Relaxed structures from a DFT study of interstitial Co at the perfect screw dislocation in Si (Fd-3m)

They can include metastable forms and reference structures, such as a clean host or a free molecule. Learned potentials proposed many of the starting structures, and made any amorphous part.

The defect in the dipole's cell (CoSi576, charge +1, net moment 2 μB), relaxed in r2SCAN:
577
Lattice="20.3435 -18.8596 1.9249 19.8426 18.8596 -1.9245 0 0 15.3992" pbc="T T T"
Si 28.891 9.814 -0.955
Si 13.284 8.967 -0.689
Si 26.657 9.073 -0.732
Si 13.277 6.61 -0.626
Si 24.412 13.007 -0.572
Si 17.762 5.877 -0.46
Si 24.438 5.927 -0.531
Si 19.974 9.038 -0.49
Si 15.504 9.769 -0.55
Si 22.196 9.843 -0.533
Si 15.511 12.126 -0.51
Si 22.189 12.201 -0.482
Si 19.981 6.682 -0.449
Si 17.727 12.933 -0.44
Si 17.789 3.523 -0.321
Si 17.707 15.287 -0.308
Si 19.917 16.105 -0.288
Si 13.569 -0.453 0.049
Si 15.733 0.364 -0.029
Si 39.067 0.388 0.012
Si 19.854 18.457 -0.043
Si 5.597 0.44 0.081
Si 28.779 0.54 0.288
Si 24.639 -3.504 0.393
Si 13.503 -2.811 0.359
Si 5.486 2.784 0.358
Si 34.529 3.473 0.391
Si 26.857 -2.691 0.537
Si 32.309 2.654 0.513
Si 11.318 -3.702 0.643
Si 7.718 3.507 0.608
Si 11.307 -6.021 0.718
Si 7.709 5.882 0.703
Si 29.142 -6.672 0.838
Si 30.015 6.672 0.848
Si 30.023 9.031 0.922
Si 9.055 -6.687 1.044
Si 9.923 6.651 1.049
Si 9.923 9.015 0.97
Si 31.356 -5.902 1.184
Si 27.749 3.688 1.247
Si 27.763 6.007 1.172
Si 12.158 9.759 1.191
Si 25.546 9.847 1.241
Si 31.357 -3.528 1.296
Si 12.202 2.678 1.35
Si 14.407 5.846 1.346
Si 25.544 12.211 1.303
Si 6.763 -2.666 1.38
Si 16.631 6.643 1.44
Si 23.323 6.706 1.406
Si 16.627 8.999 1.391
Si 23.319 9.063 1.375
Si 18.847 9.804 1.434
Si 14.379 12.913 1.394
Si 4.544 -3.49 1.503
Si 33.586 -2.797 1.533
Si 25.564 2.797 1.528
Si 14.422 3.487 1.492
Si 21.104 5.903 1.483
Si 18.842 12.159 1.478
Si 21.058 12.966 1.468
Si 10.284 -0.55 1.603
Si 18.914 2.737 1.638
Si 21.125 3.547 1.615
Si 21.028 15.319 1.609
Si 33.48 -0.454 1.812
Si 25.495 0.438 1.836
Si 23.331 -0.38 1.915
Si 2.2 0.416 1.908
Si 12.403 0.354 1.883
Si 18.986 0.387 1.903
Si 35.704 0.364 1.913
Si 16.78 -0.431 1.954
Si 6.675 -0.341 2.029
Si 19.16 -16.12 2.181
Si 21.371 -15.306 2.202
Si 21.273 -3.539 2.205
Si 16.831 -2.783 2.184
Si 21.348 -12.951 2.332
Si 19.087 -6.7 2.336
Si 21.305 -5.893 2.346
Si 14.619 -3.588 2.289
Si 23.482 -2.722 2.25
Si 35.659 2.707 2.266
Si 4.362 3.574 2.285
Si 16.883 -12.219 2.372
Si 23.566 -12.148 2.407
Si 16.875 -9.861 2.423
Si 23.563 -9.791 2.438
Si 19.096 -9.057 2.379
Si 14.631 -5.943 2.419
Si 14.659 -13.023 2.463
Si 25.787 -6.629 2.511
Si 10.153 -2.774 2.511
Si 12.415 -9.089 2.622
Si 25.782 -8.984 2.576
Si 12.417 -6.741 2.63
Si 28.036 -3.496 2.579
Si 31.154 3.483 2.558
Si 28.024 -5.863 2.7
Si 8.812 2.867 2.655
Si 31.153 5.848 2.696
Si 28.8 0.565 2.807
Si 8.709 0.561 2.932
Si 28.893 9.828 2.901
Si 7.934 -5.869 3.036
Si 11.057 5.849 3.042
Si 32.509 -6.751 3.107
Si 28.906 2.869 3.085
Si 26.663 9.073 3.146
Si 7.946 -3.5 3.155
Si 30.241 -2.768 3.23
Si 11.059 3.482 3.183
Si 13.281 6.633 3.231
Si 26.661 6.716 3.158
Si 13.277 8.996 3.165
Si 24.439 5.932 3.329
Si 15.503 9.777 3.298
Si 22.192 9.835 3.315
Si 15.502 12.132 3.324
Si 24.409 12.995 3.267
Si 34.717 -3.592 3.449
Si 17.756 5.869 3.388
Si 19.976 6.675 3.398
Si 19.971 9.031 3.357
Si 22.187 12.192 3.366
Si 17.718 12.94 3.409
Si 3.395 -2.72 3.486
Si 15.562 2.699 3.474
Si 17.778 3.513 3.525
Si 24.454 3.578 3.453
Si 17.692 15.295 3.542
Si 36.928 -2.783 3.553
Si 22.243 2.768 3.562
Si 19.904 16.107 3.567
Si 26.764 -0.336 3.707
Si 3.242 -0.38 3.823
Si 36.879 -0.43 3.785
Si 15.604 0.356 3.829
Si 22.288 0.418 3.829
Si 39.085 0.386 3.836
Si 19.832 18.457 3.832
Si 13.379 -0.459 3.93
Si 20.099 -0.401 3.857
Si 5.407 0.435 3.9
Si 32.5 0.358 3.858
Si 22.496 -16.094 4.101
Si 18.034 -15.343 4.14
Si 17.949 -3.569 4.125
Si 20.16 -2.753 4.102
Si 30.379 -0.543 4.133
Si 24.626 -3.487 4.236
Si 13.489 -2.804 4.207
Si 5.472 2.794 4.21
Si 18.008 -12.987 4.276
Si 24.686 -12.932 4.335
Si 20.228 -12.18 4.267
Si 20.219 -9.823 4.307
Si 22.441 -9.018 4.348
Si 15.754 -6.726 4.331
Si 22.434 -6.659 4.296
Si 17.972 -5.924 4.255
Si 26.843 -2.662 4.347
Si 34.521 3.49 4.252
Si 13.54 -12.241 4.435
Si 15.758 -9.083 4.364
Si 24.657 -5.85 4.39
Si 32.3 2.683 4.391
Si 26.909 -12.151 4.505
Si 13.539 -9.888 4.5
Si 26.907 -9.796 4.517
Si 11.257 -3.527 4.458
Si 7.657 3.684 4.495
Si 11.265 -5.901 4.554
Si 7.668 6.003 4.568
Si 29.143 -6.688 4.69
Si 30.02 6.651 4.688
Si 29.135 -9.046 4.763
Si 9.926 9.024 4.819
Si 30.021 9.015 4.765
Si 9.05 -6.669 4.903
Si 9.92 6.666 4.894
Si 31.395 -6.024 5.017
Si 27.804 5.885 5.035
Si 31.419 -3.706 5.084
Si 27.81 3.511 5.131
Si 12.155 9.773 5.066
Si 25.532 9.87 5.09
Si 6.772 -2.699 5.2
Si 12.212 2.648 5.227
Si 14.408 5.831 5.193
Si 16.626 8.999 5.238
Si 23.313 9.064 5.226
Si 25.531 12.223 5.157
Si 14.386 12.907 5.244
Si 4.551 -3.507 5.34
Si 14.431 3.468 5.346
Si 21.096 5.906 5.332
Si 16.63 6.64 5.291
Si 23.315 6.708 5.257
Si 18.849 9.802 5.282
Si 18.841 12.159 5.323
Si 21.062 12.968 5.316
Si 33.598 -2.809 5.377
Si 25.579 2.788 5.38
Si 8.69 0.53 5.452
Si 18.905 2.737 5.484
Si 21.116 3.552 5.462
Si 21.04 15.324 5.451
Si 33.666 -0.451 5.691
Si 6.571 -0.374 5.733
Si 18.965 0.386 5.729
Si 25.685 0.444 5.655
Si 16.776 -0.434 5.757
Si 23.46 -0.372 5.757
Si 2.197 0.414 5.807
Si 35.831 0.364 5.767
Si 12.299 0.323 5.877
Si 19.168 -16.124 6.026
Si 21.379 -15.315 6.048
Si 16.822 -2.784 6.025
Si 14.613 -3.594 6.134
Si 21.286 -3.529 6.061
Si 23.502 -2.714 6.11
Si 35.678 2.704 6.106
Si 4.358 3.573 6.141
Si 21.353 -12.959 6.18
Si 16.884 -12.211 6.225
Si 19.099 -9.05 6.232
Si 19.091 -6.694 6.19
Si 21.31 -5.886 6.198
Si 14.662 -13.013 6.324
Si 23.572 -12.155 6.257
Si 16.877 -9.854 6.275
Si 23.562 -9.799 6.287
Si 14.63 -5.949 6.26
Si 12.408 -9.09 6.444
Si 25.788 -9.016 6.418
Si 12.408 -6.732 6.431
Si 25.78 -6.654 6.354
Si 27.987 -3.501 6.39
Si 8.82 2.753 6.361
Si 31.125 3.482 6.436
Si 28.004 -5.865 6.538
Si 10.163 -2.884 6.504
Si 31.137 5.851 6.554
Si 30.358 -0.564 6.655
Si 28.891 9.813 6.744
Si 10.266 -0.579 6.782
Si 7.918 -5.865 6.895
Si 30.233 -2.872 6.893
Si 11.039 5.844 6.885
Si 32.513 -6.732 7
Si 7.916 -3.499 7.034
Si 11.028 3.476 7.005
Si 26.654 6.722 6.961
Si 13.288 8.958 7.001
Si 26.658 9.071 6.968
Si 28.916 2.76 7.078
Si 13.278 6.603 7.075
Si 24.412 13.006 7.128
Si 17.762 5.876 7.24
Si 24.439 5.926 7.17
Si 19.974 9.037 7.209
Si 15.504 9.769 7.15
Si 22.196 9.842 7.167
Si 15.499 12.128 7.17
Si 22.189 12.2 7.218
Si 34.71 -3.605 7.297
Si 3.415 -2.723 7.326
Si 15.579 2.706 7.333
Si 24.449 3.572 7.298
Si 19.981 6.681 7.251
Si 17.721 12.929 7.26
Si 36.916 -2.781 7.414
Si 22.237 2.767 7.402
Si 17.789 3.522 7.38
Si 17.708 15.283 7.379
Si 19.918 16.104 7.41
Si 32.396 0.326 7.561
Si 22.285 0.415 7.632
Si 13.568 -0.453 7.748
Si 3.372 -0.379 7.68
Si 20.078 -0.402 7.683
Si 26.662 -0.368 7.703
Si 36.872 -0.432 7.682
Si 15.733 0.364 7.671
Si 39.063 0.386 7.71
Si 19.854 18.456 7.655
Si 5.596 0.439 7.781
Si 20.151 -2.752 7.947
Si 22.49 -16.092 7.962
Si 18.044 -15.338 7.984
Si 17.94 -3.564 7.971
Si 28.78 0.536 7.985
Si 18.014 -12.984 8.123
Si 20.232 -12.179 8.112
Si 22.432 -6.664 8.145
Si 17.964 -5.92 8.104
Si 24.64 -3.504 8.092
Si 13.502 -2.812 8.059
Si 5.485 2.784 8.058
Si 34.529 3.473 8.088
Si 24.688 -12.93 8.194
Si 20.221 -9.824 8.155
Si 15.752 -9.081 8.215
Si 22.442 -9.02 8.196
Si 15.745 -6.724 8.182
Si 24.654 -5.862 8.236
Si 26.862 -2.693 8.231
Si 32.311 2.651 8.212
Si 13.526 -12.229 8.288
Si 13.524 -9.865 8.349
Si 11.318 -3.703 8.343
Si 7.717 3.507 8.307
Si 26.904 -12.129 8.403
Si 26.904 -9.777 8.393
Si 11.307 -6.022 8.418
Si 7.707 5.882 8.402
Si 29.133 -6.665 8.54
Si 30.015 6.67 8.546
Si 29.141 -9.032 8.612
Si 30.023 9.029 8.621
Si 9.055 -6.688 8.744
Si 9.922 6.646 8.749
Si 9.91 9.011 8.668
Si 31.357 -5.909 8.871
Si 31.335 -3.497 8.939
Si 27.753 3.681 8.949
Si 27.765 6.002 8.873
Si 12.159 9.71 8.895
Si 25.547 9.847 8.941
Si 12.202 2.677 9.05
Si 14.409 5.843 9.047
Si 25.546 12.211 9.002
Si 6.763 -2.667 9.079
Si 16.631 6.644 9.14
Si 23.324 6.706 9.106
Si 16.627 9.001 9.091
Si 23.319 9.063 9.074
Si 18.848 9.803 9.134
Si 14.383 12.908 9.091
Si 4.545 -3.49 9.201
Si 33.584 -2.787 9.217
Si 25.566 2.795 9.229
Si 14.423 3.485 9.192
Si 21.104 5.903 9.183
Si 18.84 12.158 9.178
Si 21.058 12.965 9.167
Si 10.284 -0.551 9.302
Si 18.914 2.736 9.338
Si 21.125 3.547 9.315
Si 21.031 15.319 9.307
Si 33.466 -0.442 9.519
Si 25.496 0.437 9.537
Si 23.332 -0.38 9.615
Si 2.2 0.416 9.607
Si 12.403 0.353 9.583
Si 18.986 0.386 9.603
Si 35.699 0.361 9.608
Si 16.779 -0.431 9.654
Si 6.676 -0.341 9.728
Si 19.159 -16.122 9.88
Si 21.37 -15.307 9.902
Si 21.275 -3.539 9.905
Si 16.83 -2.784 9.884
Si 21.347 -12.951 10.032
Si 19.086 -6.7 10.036
Si 21.304 -5.893 10.046
Si 14.618 -3.589 9.989
Si 23.485 -2.722 9.95
Si 35.656 2.706 9.964
Si 4.362 3.574 9.984
Si 16.883 -12.219 10.072
Si 23.566 -12.149 10.107
Si 16.875 -9.861 10.122
Si 23.562 -9.791 10.138
Si 19.096 -9.057 10.079
Si 14.631 -5.944 10.119
Si 14.659 -13.023 10.163
Si 25.779 -6.63 10.208
Si 10.154 -2.775 10.211
Si 12.414 -9.09 10.322
Si 25.782 -8.985 10.275
Si 12.417 -6.742 10.329
Si 28.041 -3.503 10.272
Si 31.155 3.483 10.255
Si 28.014 -5.865 10.399
Si 8.812 2.867 10.355
Si 31.153 5.849 10.395
Si 28.805 0.552 10.507
Si 8.71 0.56 10.631
Si 28.894 9.828 10.6
Si 7.935 -5.869 10.736
Si 11.056 5.848 10.744
Si 32.501 -6.805 10.801
Si 28.911 2.86 10.787
Si 26.664 9.072 10.846
Co 32.47 -4.404 10.908
Si 7.946 -3.5 10.854
Si 30.251 -2.765 10.924
Si 11.059 3.481 10.883
Si 13.283 6.627 10.933
Si 26.662 6.715 10.858
Si 13.283 8.989 10.878
Si 24.439 5.931 11.028
Si 15.505 9.782 10.998
Si 22.193 9.835 11.014
Si 15.494 12.141 11.042
Si 24.41 12.996 10.966
Si 17.756 5.868 11.088
Si 19.977 6.675 11.097
Si 19.972 9.031 11.057
Si 22.188 12.192 11.065
Si 17.717 12.94 11.107
Si 34.753 -3.572 11.158
Si 3.397 -2.72 11.184
Si 15.562 2.698 11.174
Si 17.778 3.512 11.225
Si 24.454 3.577 11.153
Si 36.964 -2.768 11.251
Si 22.244 2.768 11.261
Si 17.701 15.294 11.251
Si 19.912 16.11 11.265
Si 26.767 -0.338 11.408
Si 3.243 -0.38 11.522
Si 36.878 -0.418 11.484
Si 15.604 0.356 11.529
Si 22.288 0.418 11.528
Si 39.09 0.387 11.535
Si 19.835 18.459 11.532
Si 13.379 -0.46 11.63
Si 20.099 -0.401 11.556
Si 5.407 0.436 11.599
Si 32.5 0.372 11.562
Si 22.496 -16.094 11.8
Si 18.033 -15.346 11.838
Si 17.95 -3.569 11.824
Si 20.161 -2.753 11.802
Si 30.392 -0.547 11.844
Si 24.636 -3.487 11.934
Si 13.489 -2.804 11.907
Si 5.473 2.794 11.91
Si 18.007 -12.988 11.976
Si 24.687 -12.931 12.034
Si 20.227 -12.181 11.966
Si 20.22 -9.823 12.006
Si 22.442 -9.018 12.048
Si 15.755 -6.726 12.031
Si 22.435 -6.658 11.996
Si 17.972 -5.923 11.955
Si 26.857 -2.663 12.049
Si 34.523 3.491 11.952
Si 13.54 -12.242 12.134
Si 15.758 -9.083 12.063
Si 24.657 -5.849 12.091
Si 32.298 2.694 12.094
Si 26.91 -12.15 12.206
Si 13.539 -9.888 12.2
Si 26.907 -9.794 12.217
Si 11.258 -3.527 12.158
Si 7.657 3.685 12.194
Si 11.266 -5.901 12.254
Si 7.668 6.004 12.268
Si 29.134 -6.683 12.381
Si 30.019 6.653 12.387
Si 29.138 -9.042 12.466
Si 9.927 9.026 12.522
Si 30.02 9.016 12.464
Si 9.051 -6.669 12.602
Si 9.921 6.667 12.595
Si 31.389 -6.027 12.724
Si 27.805 5.885 12.734
Si 27.812 3.509 12.83
Si 12.155 9.778 12.769
Si 25.532 9.871 12.789
Si 31.383 -3.682 12.868
Si 6.773 -2.698 12.899
Si 12.212 2.648 12.928
Si 14.409 5.83 12.896
Si 16.628 9.001 12.939
Si 23.314 9.065 12.925
Si 25.531 12.224 12.856
Si 4.553 -3.506 13.039
Si 14.432 3.467 13.046
Si 21.097 5.906 13.032
Si 16.63 6.641 12.989
Si 23.315 6.708 12.956
Si 18.851 9.803 12.981
Si 18.843 12.16 13.023
Si 14.39 12.913 12.965
Si 21.064 12.969 13.013
Si 33.607 -2.803 13.096
Si 25.58 2.787 13.079
Si 8.69 0.531 13.152
Si 18.905 2.737 13.183
Si 21.116 3.552 13.162
Si 21.042 15.326 13.153
Si 6.572 -0.374 13.432
Si 33.666 -0.44 13.389
Si 18.965 0.386 13.428
Si 25.687 0.444 13.355
Si 16.776 -0.434 13.457
Si 23.461 -0.372 13.456
Si 2.199 0.414 13.506
Si 35.835 0.363 13.472
Si 12.3 0.322 13.576
Si 19.168 -16.123 13.725
Si 21.38 -15.315 13.747
Si 16.823 -2.784 13.724
Si 14.613 -3.594 13.833
Si 21.29 -3.529 13.758
Si 23.507 -2.714 13.808
Si 35.677 2.705 13.808
Si 4.359 3.573 13.84
Si 21.354 -12.958 13.879
Si 16.885 -12.211 13.925
Si 19.1 -9.05 13.932
Si 19.092 -6.693 13.89
Si 21.312 -5.885 13.898
Si 14.663 -13.012 14.024
Si 23.573 -12.155 13.957
Si 16.878 -9.854 13.975
Si 23.563 -9.799 13.987
Si 14.631 -5.948 13.959
Si 12.408 -9.089 14.144
Si 25.79 -9.016 14.12
Si 12.408 -6.732 14.131
Si 25.784 -6.654 14.053
Si 27.991 -3.501 14.099
Si 8.821 2.754 14.061
Si 31.124 3.489 14.139
Si 28.009 -5.868 14.243
Si 10.163 -2.884 14.204
Si 31.136 5.857 14.255
Si 30.363 -0.564 14.362
Si 10.266 -0.578 14.481
Si 7.918 -5.864 14.594
Si 11.041 5.846 14.585
Si 32.516 -6.724 14.71
Si 7.916 -3.499 14.734
Si 30.216 -2.859 14.683
Si 11.028 3.477 14.704
Si 26.653 6.725 14.659
Si 28.916 2.763 14.778
Si 34.722 -3.598 15.014
Si 3.417 -2.722 15.025
Si 15.579 2.706 15.033
Si 24.449 3.572 14.997
Si 36.927 -2.779 15.118
Si 22.237 2.767 15.101
Si 32.399 0.328 15.267
Si 22.285 0.415 15.331
Si 3.373 -0.378 15.38
Si 20.078 -0.402 15.382
Si 26.663 -0.368 15.402
Si 36.878 -0.43 15.387
Si 20.153 -2.752 15.645
Si 22.49 -16.092 15.662
Si 18.045 -15.338 15.684
Si 17.942 -3.564 15.67
Si 18.014 -12.984 15.823
Si 20.232 -12.18 15.812
Si 22.436 -6.663 15.845
Si 17.965 -5.92 15.804
Si 24.688 -12.931 15.894
Si 20.222 -9.824 15.854
Si 15.753 -9.081 15.914
Si 22.443 -9.02 15.896
Si 15.746 -6.724 15.882
Si 24.659 -5.862 15.938
Si 13.526 -12.228 15.988
Si 13.525 -9.864 16.048
Si 26.903 -12.13 16.104
Si 26.905 -9.779 16.095
Si 29.14 -9.036 16.317
